1. ScFe2GeC (Cmcm): rev-vdW-DF2 net magnetization 0.29 μB per atom
2. Ca2CuO3 (Immm), Pt substituting for Cu, 20% Pt: optB86b-vdW (remark: doubtful: the average over energy may be far from the value at the Fermi level itself, and can even change the other way) DOS within ~0.4 eV of EF 0.124 states/eV per atom
3. AlP₃, film with its surfaces parallel to the (10-11) planes, approximately 10 Å thick: HSE06 (remark: doubtful: this k-mesh is coarse for a metal) CBM depth below vacuum 3.76 eV
4. monoclinic ZnCsAs(0 1 0) surface (C2/m, no. 12), thickness t = 10.4 Å: r2SCAN CBM depth below vacuum 2.12 eV
5. Sc2RhZn (P4/mmm): PBEsol DOS within ~0.2 eV of EF 0.652 states/eV per atom, mean magnitude of the group velocity on the Fermi surface 4.400 10⁵ m/s, Hill shear modulus 43.93 GPa, Young's modulus (Voigt–Reuss–Hill average) 116.0 GPa, elastic constant C11 151.3 GPa, elastic constant C12 94.08 GPa
6. Y2HfP3 (I4/mmm), (100) surface, 11.6 Å film: r2SCAN+SOC DOS within ~0.2 eV of EF 0.297 states/eV per atom
7. triclinic Al₁₀CuMo (P-1, no. 2), neutral antisite Mo on the Al sublattice (next to 9 Al and 3 Mo), relative to the pure elements, supercell of 36 atoms: SevenNet-0 (machine-learned potential) E_f -0.71 eV
8. Heusler-type Mn₃Si, neutral vacancy on the Si sublattice, 32 atoms per supercell: LAK DOS within ~0.4 eV of EF 0.597 states/eV per atom, spin polarization around the Fermi energy 36.30 %, net spin magnetization integrated over the cell 52.15 μ_B, max. atomic spin moment ms 3.191 μ_B
9. InGa2AlAs4 (Pm), neutral In-on-Ga antisite (site 1 of 2), 32-atom cell, from the pure elements: LDA (remark: doubtful: it includes the strain energy of another functional's geometry) E_f 0.14 eV
10. rhombohedral Al₃Ga₄Sb₇ (R3, no. 146), Ge dopant on a Ga site (site 2 of 2), 1/8 substitution: HSE06 substitution energy E_sub 1.52 eV
11. tetragonal Ni₃Mn (I4/mmm, no. 139): PBEsol+DMFT (remark: not the ground state) largest local d moment surviving at long times in the paramagnet 3.197 μ_B, largest unscreened (instantaneous) d-shell local moment 3.438 μ_B
12. tetragonal Zn₅S₄Te (I-4, no. 82), neutral interstitial H atom, 30 atoms per supercell: GAM net spin magnetization integrated over the cell 1 μ_B, max. atomic spin moment ms 0.229 μ_B
13. CdAl4AsP3S (Pm): PBEsol me* 0.34 m₀
14. monoclinic Cu₂Co₈NbTi (Cm, no. 8), Pd dopant on a Cu site (next to 12 Co, 3 Cu and 1 Nb), 1/6 substitution: MACE-MPA-0 (machine-learned potential) substitution energy E_sub -0.63 eV
15. monoclinic V₂CaO₆ (C2/c, no. 15): HSE06 cell volume per atom 16.2 Å³/atom
16. tetragonal ZnCoFe(1 0 0) surface (I4mm, no. 107), thickness t = 11.4 Å: HSE06 E_vac − EF 3.88 eV
17. rhombohedral Ga₈P₅Sb₃ (R3, no. 146), neutral antisite P on the Ga sublattice (next to 2 P and 2 Sb), relative to the pure elements, supercell of 32 atoms: optPBE-vdW (remark: doubtful: it includes the strain energy of another functional's geometry) E_f 1.45 eV
18. monoclinic AgAu₆Zr (C2/m, no. 12), neutral vacancy on the Ag sublattice, relative to the pure elements, supercell of 32 atoms: PBEsol E_f 0.92 eV
19. monoclinic RhAsP (P2₁, no. 4): rSCAN calculated bandgap 0.53 eV
20. monoclinic Sn₃Ge₇Si₂ (Cm, no. 8), Al dopant on a Ge site (site 3 of 7), 1/21 substitution: MS0 (remark: doubtful: it includes the strain energy of another functional's geometry) substitution energy E_sub 0.10 eV
21. tetragonal Zn₂Cd₃S₃Te₂(1 0 0) surface (I-4m2, no. 119), thickness t = 8.4 Å: LDA ionization energy 5.36 eV
22. PbInBa₂P, film with its surfaces parallel to the (010) planes, approximately 10 Å thick, indexed in the ordered unit cell, with Ga on the outermost In sites: PBEsol average nearest-neighbor distance 2.770 Å, distance between the outermost atomic planes 7.654 Å, separation between a replacement atom and the closest atom in the rest of the thin film 2.283 Å
23. hexagonal SnCu₃ (P6₃/mmc, no. 194), Ta dopant on a Sn site, 1/6 substitution: r2SCAN a 5.464 Å, c-axis lattice parameter 4.309 Å, mean dopant-site bond length (CN = 12) 2.682 Å, lattice volume change on a per-atom basis -0.914 %
24. Co4Pt5Ni (P4/mmm), (110) surface, 5.7 Å film: PBEsol DOS within ~0.2 eV of EF 1.613 states/eV per atom, spin polarization around the Fermi energy -56.12 %, max. atomic spin moment ms 2.068 μ_B
25. In6AlP7 (R3m): PBEsol bulk elastic modulus 69 GPa
26. hexagonal BiInTi₄N₂ (P-6m2, no. 187): r2SCAN a 3.213 Å, c-axis lattice parameter 13.44 Å, D_calc 7.513 g cm⁻³, average nearest-neighbor distance 2.331 Å, shortest interatomic distance d_min 2.108 Å
27. trigonal CrSCl (P3m1, no. 156), nanosheet, 2-layer: HISS net magnetization 1.00 μB per atom
28. tetragonal AuLaBa₂(1 1 0) surface (P4mm, no. 99), thickness t = 11.1 Å: WC DOS within ~0.2 eV of EF 1.254 states/eV per atom
29. SnPt3Se8 (P-3m1), neutral Se vacancy (site 1 of 4), 36-atom cell: r2SCAN+D3(BJ)-ATM+SOC DOS within ~0.4 eV of EF 0.212 states/eV per atom
30. cubic OsMoV₂ (Fm-3m, no. 225): OFR2 calculated bandgap 0.00 eV
31. CuAl2-type FeGe₂, Cr dopant on a Fe site, 1/8 substitution: MGGAC DOS within ~0.4 eV of EF 0.368 states/eV per atom, spin polarization around the Fermi energy -5.41 %, max. atomic spin moment ms 2.052 μ_B
32. monoclinic Bi₂AgS₃F (P2₁/m, no. 11): HSE06 (remark: doubtful: it relaxed to a cell whose proportions differ from the given one's by over 8%) calculated bandgap 1.74 eV